Calculated properties

The reaction O-H* + Hf(NEtMe)4 → O-Hf(NEtMe)3* + HNEtMe (Hf(NEtMe)4 = tetrakis(ethylmethylamido)hafnium) on dimerized Si(100)-(2×1) slab bearing one OH per dimer along one side of the row and one H per dimer along the other (1.18 nm² cell, gas at 10 Pa) was studied in transition-state theory on optB88-vdW//r2SCAN+rVV10 (remark: r2SCAN+rVV10 missed its lab check on sticking probabilities; an upper limit; crowded by its periodic images; no saddle was found), where its log10 of the net turnover frequency in s⁻¹ at 150 °C, neglecting competing reactions equals 4.1, its log10 of the net turnover frequency in s⁻¹ at 250 °C, neglecting competing reactions equals 4.1, its log10 of the net turnover frequency in s⁻¹ at 350 °C, neglecting competing reactions equals 4.0 and its log10 of the net turnover frequency in s⁻¹ at 450 °C, neglecting competing reactions equals 4.0. The reaction [C6H6N]* + HfCp(OMe)3 → OMe* + [C6H6N]Hf(C5H5)(OMe)2 (HfCp(OMe)3 = (cyclopentadienyl)trimethoxohafnium) at a full inhibitor layer of aniline (bound by aniline + OH* → C6H6N* + H2O; 4.2 per nm²), less one molecule per cell, on OH-terminated amorphous HfO₂ (6.7 OH nm⁻²) (1.19 nm² cell, gas at 10 Pa) was studied in transition-state theory on r2SCAN+rVV10 (remark: not checked against measurements; from a constrained structure, not a true saddle; in the adsorbed product the ligand only bridges to the surface; one patch of a glass that a learned potential made; the products lie above the transition state; with estimated vibrations), where its log10 of the net turnover frequency in s⁻¹ at 150 °C, neglecting competing reactions equals -9.7, its log10 of the net turnover frequency in s⁻¹ at 250 °C, neglecting competing reactions equals -9.7 and its log10 of the net turnover frequency in s⁻¹ at 350 °C, neglecting competing reactions equals -9.7. Within transition-state theory on rev-vdW-DF2//r2SCAN+rVV10, the reaction Ru(dmbd)(CO)3 → RuC9H10O3* (in which its C bonds to the surface's O; Ru(dmbd)(CO)3 = tricarbonyl(2,3-dimethylbutadiene)ruthenium) on bare amorphous Al₂O₃ surface (1.11 nm² cell, gas at 10 Pa) (remark: this method missed its lab check on sticking probabilities; one patch of a glass that a learned potential made; the product can fall back, so it assumes a further step that takes 1 s) is found to have a log10 of the net turnover frequency in s⁻¹ at 150 °C, neglecting competing reactions of -4.1, a log10 of the net turnover frequency in s⁻¹ at 250 °C, neglecting competing reactions of -6.4, a log10 of the net turnover frequency in s⁻¹ at 350 °C, neglecting competing reactions of -8.0 and a log10 of the net turnover frequency in s⁻¹ at 450 °C, neglecting competing reactions of -9.1. The reaction N-H* + HfCl4 → N-HfCl3* + HCl at a full inhibitor layer of phenol (bound by phenol → C6H5O* + H*; 1.7 per nm²) on amorphous Si3N4 with 4.3 NH2 and 4.3 NH per nm² (1.16 nm² cell, gas at 10 Pa) was studied in transition-state theory on HSE06-D3(BJ)//r2SCAN+rVV10 (remark: not checked against measurements; its edge-sharing tetrahedra may be unusually reactive; one patch of a glass that a learned potential made; the slab has a lower form; with estimated vibrations), where its log10 of the net turnover frequency in s⁻¹ at 150 °C, neglecting competing reactions equals 4.1, its log10 of the net turnover frequency in s⁻¹ at 250 °C, neglecting competing reactions equals 4.1 and its log10 of the net turnover frequency in s⁻¹ at 350 °C, neglecting competing reactions equals 4.1. Within transition-state theory on r2SCAN+rVV10, the reaction Ru(tmm)(CO)3 → Ru(tmm)(CO)2* + CO* (Ru(tmm)(CO)3 = tricarbonyl(trimethylenemethane)ruthenium) at a full inhibitor layer of 1,3-diisopropylimidazol-2-ylidene (bound by IiPr → C9H15N2* + ½ H2; 1.7 per nm²) on bare TiN(100) (1.78 nm² cell, gas at 10 Pa) (remark: not checked against measurements; from a constrained structure, not a true saddle; its electronic state is in doubt; the product can fall back, so it assumes a further step that takes 1 s; with estimated vibrations) is found to have a log10 of the net turnover frequency in s⁻¹ at 150 °C, neglecting competing reactions of -13.0, a log10 of the net turnover frequency in s⁻¹ at 250 °C, neglecting competing reactions of -13.1 and a log10 of the net turnover frequency in s⁻¹ at 350 °C, neglecting competing reactions of -13.1. Within transition-state theory on optB88-vdW//r2SCAN+rVV10, the reaction MoOCl3* + H2 → MoHOCl2* + HCl on disordered RuO2 layer on Ru(0001), with 3.8 OH per nm² (a model of ruthenium's native oxide), carrying the product of O-H* + MoOCl4 → O-MoOCl3* + HCl (1.57 nm² cell, gas at 10 Pa) (remark: not checked against measurements; its electronic state is in doubt; one patch of a glass that a learned potential made) is found to have a log10 of the net turnover frequency in s⁻¹ at 150 °C, neglecting competing reactions of -9.7, a log10 of the net turnover frequency in s⁻¹ at 250 °C, neglecting competing reactions of -7.4, a log10 of the net turnover frequency in s⁻¹ at 350 °C, neglecting competing reactions of -5.9 and a log10 of the net turnover frequency in s⁻¹ at 450 °C, neglecting competing reactions of -4.8. The reaction Ru(PhEt)(Et-chd) → RuC8H12* + C8H10* (Ru(PhEt)(Et-chd) = (1-ethyl-1,4-cyclohexadiene)(ethylbenzene)ruthenium) on bare copper(111) (1.48 nm² cell, gas at 10 Pa) was studied in transition-state theory on rev-vdW-DF2//r2SCAN+rVV10 (remark: this method missed its lab check on sticking probabilities; a by-product's leaving isn't counted; a structure isn't fully relaxed; an approximate top, which may be no true saddle; the product can fall back, so it assumes a further step that takes 1 s; with estimated vibrations), where its log10 of the net turnover frequency in s⁻¹ at 150 °C, neglecting competing reactions equals -0.9, its log10 of the net turnover frequency in s⁻¹ at 250 °C, neglecting competing reactions equals -1.8, its log10 of the net turnover frequency in s⁻¹ at 350 °C, neglecting competing reactions equals -3.4 and its log10 of the net turnover frequency in s⁻¹ at 450 °C, neglecting competing reactions equals -4.6. The reaction MoCl5 → MoCl5* (between the inhibitors) at a full inhibitor layer of (dimethylamino)trimethylsilane (bound by SiMe3(NMe2) → SiC5H14N* + ½ H2; 1.9 per nm²) on bare iridium(111) (1.59 nm² cell, gas at 10 Pa) was studied in transition-state theory on rev-vdW-DF2//r2SCAN+rVV10 (remark: not checked against measurements; from a constrained structure, not a true saddle; the adsorbed precursor is ionized, so this holds only at about one per cell; the inhibitors move aside, over an unknown barrier; the product can fall back, so it assumes a further step that takes 1 s; the top may be a constrained point on the way into the layer; the top may be too high; with estimated vibrations), where its log10 of the net turnover frequency in s⁻¹ at 250 °C, neglecting competing reactions equals 0.7. Within transition-state theory on optB88-vdW//r2SCAN+rVV10, the reaction [C8H17O3P]H* + HfCp(NMe2)3 → [C8H17O3P]Hf(C5H5)(NMe2)2* + HNMe2 (HfCp(NMe2)3 = (cyclopentadienyl)tris(dimethylamido)hafnium) at a full inhibitor layer of octylphosphonic acid (bound by OctPO3H2 + OH* → PC8H18O3* + H2O; 4.1 per nm²) on OH-terminated amorphous SiO₂ (4.1 OH nm⁻²) (1.45 nm² cell, gas at 10 Pa) (remark: not checked against measurements; from a constrained structure, not a true saddle; one patch of a glass that a learned potential made; the final products' energy is unknown; the slab has a lower form; with estimated vibrations) is found to have a log10 of the net turnover frequency in s⁻¹ at 150 °C, neglecting competing reactions of -51.9, a log10 of the net turnover frequency in s⁻¹ at 250 °C, neglecting competing reactions of -43.0 and a log10 of the net turnover frequency in s⁻¹ at 350 °C, neglecting competing reactions of -36.9. Within transition-state theory on optB88-vdW//r2SCAN+rVV10, the reaction SiH3(NiPr2) → SiH2(NiPr2)* + H* (SiH3(NiPr2) = (diisopropylamino)silane) at a full inhibitor layer of aniline (bound by aniline → C6H6N* + ½ H2; 2.7 per nm²), less one molecule per cell, on bare tungsten(110) (1.48 nm² cell, gas at 10 Pa) (remark: not checked against measurements; assumes that the H is carried off; with estimated vibrations) is found to have a log10 of the net turnover frequency in s⁻¹ at 150 °C, neglecting competing reactions of 4.3, a log10 of the net turnover frequency in s⁻¹ at 250 °C, neglecting competing reactions of 4.3 and a log10 of the net turnover frequency in s⁻¹ at 350 °C, neglecting competing reactions of 4.3. Within transition-state theory on rev-vdW-DF2//r2SCAN+rVV10, the reaction MoCl5 → MoCl4* + Cl* at a full inhibitor layer of aniline (bound by aniline → C6H6N* + H*; 3.6 per nm²), less one molecule per cell, on bare CoSi₂(111) slab with a Si-Co-Si top trilayer (1.10 nm² cell, gas at 10 Pa) (remark: not checked against measurements; from a constrained structure, not a true saddle; with estimated vibrations) is found to have a log10 of the net turnover frequency in s⁻¹ at 250 °C, neglecting competing reactions of 4.1, a log10 of the net turnover frequency in s⁻¹ at 400 °C, neglecting competing reactions of 3.9 and a log10 of the net turnover frequency in s⁻¹ at 550 °C, neglecting competing reactions of 1.1. The reaction O-H* + Ru(EtCp)2 → O-Ru(EtCp)* + EtCpH (Ru(EtCp)2 = bis(ethylcyclopentadienyl)ruthenium) at a full inhibitor layer of butanethiol (bound by BuSH + OH* → C4H9S* + H2O; 4.1 per nm²), less one molecule per cell, on model native oxide of Mo: a-MoO₃, 4.1 OH nm⁻² (1.46 nm² cell, gas at 10 Pa) was studied in transition-state theory on r2SCAN+rVV10 (remark: not checked against measurements; a spectator ligand has slipped on or left its metal; from a constrained structure, not a true saddle; its electronic state is in doubt; one patch of a glass that a learned potential made; other bonds change too; with estimated vibrations), where its log10 of the net turnover frequency in s⁻¹ at 150 °C, neglecting competing reactions equals -12.8, its log10 of the net turnover frequency in s⁻¹ at 250 °C, neglecting competing reactions equals -10.6 and its log10 of the net turnover frequency in s⁻¹ at 350 °C, neglecting competing reactions equals -9.0. The reaction Ru(tmm)(CO)3 → Ru(tmm)(CO)2* + CO* (Ru(tmm)(CO)3 = tricarbonyl(trimethylenemethane)ruthenium) at a full inhibitor layer of 3-hexyne (bound by hexyne → C6H9* + ½ H2; 3.0 per nm²), less one molecule per cell, on bare Pt(111) (1.67 nm² cell, gas at 10 Pa) was studied in transition-state theory on optB88-vdW//r2SCAN+rVV10 (remark: not checked against measurements; from a constrained structure, not a true saddle; the product can fall back, so it assumes a further step that takes 1 s; the top may be a constrained point on the way into the layer; with estimated vibrations), where its log10 of the net turnover frequency in s⁻¹ at 150 °C, neglecting competing reactions equals -2.4, its log10 of the net turnover frequency in s⁻¹ at 250 °C, neglecting competing reactions equals -4.5 and its log10 of the net turnover frequency in s⁻¹ at 350 °C, neglecting competing reactions equals -5.9. The reaction Ru(EtCp)* + H2 → RuH* + EtCpH on Cu2O(100) with 5.6 bridging OH per nm² (a model of copper's native oxide), carrying the product of O-H* + Ru(EtCp)(dmpd) → O-Ru(EtCp)* + Hdmpd (1.43 nm² cell, gas at 10 Pa) was studied in transition-state theory on rev-vdW-DF2//r2SCAN+rVV10 (remark: not checked against measurements; a spin crossing wasn't calculated; the precursor's own reaction is doubtful; the product can fall back, so it assumes a further step that takes 1 s), where its log10 of the net turnover frequency in s⁻¹ at 150 °C, neglecting competing reactions equals -12.5, its log10 of the net turnover frequency in s⁻¹ at 250 °C, neglecting competing reactions equals -12.1, its log10 of the net turnover frequency in s⁻¹ at 350 °C, neglecting competing reactions equals -11.8 and its log10 of the net turnover frequency in s⁻¹ at 450 °C, neglecting competing reactions equals -9.7. Within transition-state theory on rev-vdW-DF2//r2SCAN+rVV10, the reaction C3H9OSi* + H2 → C3H10OSi + H* at a full inhibitor layer of (dimethylamino)trimethylsilane (bound by SiMe3(NMe2) + H* → SiC3H9* + C2H7N; 2.8 per nm²) on native oxide of Co metal (wurtzite CoO(0001) model, 5.7 bridging OH groups per nm²) (1.40 nm² cell, gas at 10 Pa) (remark: r2SCAN+rVV10 missed its lab check on layers' densities and losses; this method nearly closes the oxide's gap) is found to have a log10 of the net turnover frequency in s⁻¹ at 150 °C, neglecting competing reactions of -6.7, a log10 of the net turnover frequency in s⁻¹ at 250 °C, neglecting competing reactions of -3.8, a log10 of the net turnover frequency in s⁻¹ at 350 °C, neglecting competing reactions of -2.0 and a log10 of the net turnover frequency in s⁻¹ at 450 °C, neglecting competing reactions of -1.1. The reaction Si-H* + HfCp(NMe2)3 → Si-Hf(C5H5)(NMe2)2* + HNMe2 (HfCp(NMe2)3 = (cyclopentadienyl)tris(dimethylamido)hafnium) on 2×1 reconstruction of the Si₀.₅Ge₀.₅ (100) surface terminated with one hydrogen per dimerized atom (1.22 nm² cell, gas at 10 Pa) was studied in transition-state theory on HSE06-D3(BJ)//r2SCAN+rVV10 (remark: r2SCAN+rVV10 missed its lab check on sticking probabilities; one random arrangement of the alloy; with estimated vibrations), where its log10 of the net turnover frequency in s⁻¹ at 150 °C, neglecting competing reactions equals 0.1, its log10 of the net turnover frequency in s⁻¹ at 250 °C, neglecting competing reactions equals -0.4, its log10 of the net turnover frequency in s⁻¹ at 350 °C, neglecting competing reactions equals -0.7 and its log10 of the net turnover frequency in s⁻¹ at 450 °C, neglecting competing reactions equals -0.9. The reaction [C4H9S]* + MoO2(acac)2 → acac* + [C4H9S]MoO2(acac) (MoO2(acac)2 = bis(acetylacetonato)dioxomolybdenum) at a full inhibitor layer of butanethiol (bound by BuSH → C4H9S* + ½ H2; 5.9 per nm²), less one molecule per cell, on bare molybdenum(110) (1.54 nm² cell, gas at 10 Pa) was studied in transition-state theory on optB88-vdW//r2SCAN+rVV10 (remark: not checked against measurements; from a constrained structure, not a true saddle; the separated products may be too high; the top may be a constrained point on the way into the layer; with estimated vibrations), where its log10 of the net turnover frequency in s⁻¹ at 150 °C, neglecting competing reactions equals -29.9, its log10 of the net turnover frequency in s⁻¹ at 250 °C, neglecting competing reactions equals -24.7 and its log10 of the net turnover frequency in s⁻¹ at 350 °C, neglecting competing reactions equals -21.1. The reaction [C6H5S]* + Hf(NMe2)4 → NMe2* + [C6H5S]Hf(NMe2)3* (Hf(NMe2)4 = tetrakis(dimethylamido)hafnium) at a full inhibitor layer of benzenethiol (bound by PhSH → C6H5S* + ½ H2; 1.9 per nm²) on bare ruthenium(0001) (1.57 nm² cell, gas at 10 Pa) was studied in transition-state theory on optB88-vdW//r2SCAN+rVV10 (remark: not checked against measurements; from a constrained structure, not a true saddle; the product can fall back, so it assumes a further step that takes 1 s; with estimated vibrations), where its log10 of the net turnover frequency in s⁻¹ at 150 °C, neglecting competing reactions equals -16.7, its log10 of the net turnover frequency in s⁻¹ at 250 °C, neglecting competing reactions equals -17.3 and its log10 of the net turnover frequency in s⁻¹ at 350 °C, neglecting competing reactions equals -17.7. The reaction Hf(NMe2)4 → Hf(NMe2)3* + NMe2* (Hf(NMe2)4 = tetrakis(dimethylamido)hafnium) at a full inhibitor layer of (dimethylamino)trimethylsilane (bound by SiMe3(NMe2) + H* → SiC3H9* + C2H7N; 2.8 per nm²), less one molecule per cell, on wurtzite-phase ZnO(0001) hydroxylated to a coverage of 5.6 bridge-bonded OH per nm² (1.44 nm² cell, gas at 10 Pa) was studied in transition-state theory on HSE06-D3(BJ)//r2SCAN+rVV10 (remark: not checked against measurements; a lower path may exist; a surface atom is drawn up, over an unknown barrier; from a constrained structure, not a true saddle; other bonds change too; the polar slab has an unscreened field; the top may be a constrained point on the way into the layer; with estimated vibrations), where its log10 of the net turnover frequency in s⁻¹ at 150 °C, neglecting competing reactions equals -6.6, its log10 of the net turnover frequency in s⁻¹ at 250 °C, neglecting competing reactions equals -5.7 and its log10 of the net turnover frequency in s⁻¹ at 350 °C, neglecting competing reactions equals -6.0. Within transition-state theory on HSE06-D3(BJ)//r2SCAN+rVV10, the reaction O-H* + MoO2Cl2 → O-MoO2Cl* + HCl at a full inhibitor layer of butylphosphonic acid (bound by BuPO3H2 + OH* → PC4H10O3* + H2O; 1.4 per nm²), less one molecule per cell, on a-WO₃ surface (4.1 OH nm⁻²) representing the native oxide of tungsten (1.46 nm² cell, gas at 10 Pa) (remark: not checked against measurements; a lower path may exist; from a constrained structure, not a true saddle; one patch of a glass that a learned potential made; the constraint may raise the top; with estimated vibrations) is found to have a log10 of the net turnover frequency in s⁻¹ at 250 °C, neglecting competing reactions of 0.0, a log10 of the net turnover frequency in s⁻¹ at 400 °C, neglecting competing reactions of -0.1 and a log10 of the net turnover frequency in s⁻¹ at 550 °C, neglecting competing reactions of -0.2. The reaction Ru(EtCp)* + H2 → RuH* + EtCpH on hydroxylated monoclinic ZrO2(-111), with 4.5 bridging OH per nm², carrying the product of O-H* + Ru(EtCp)(dmpd) → O-Ru(EtCp)* + Hdmpd (1.33 nm² cell, gas at 10 Pa) was studied in transition-state theory on r2SCAN+rVV10 (remark: not checked against measurements; a barrierless path may exist; from a constrained structure, not a true saddle; includes a rearrangement of the surface; with estimated vibrations), where its log10 of the net turnover frequency in s⁻¹ at 150 °C, neglecting competing reactions equals -26.4, its log10 of the net turnover frequency in s⁻¹ at 250 °C, neglecting competing reactions equals -19.9, its log10 of the net turnover frequency in s⁻¹ at 350 °C, neglecting competing reactions equals -15.5 and its log10 of the net turnover frequency in s⁻¹ at 450 °C, neglecting competing reactions equals -12.3.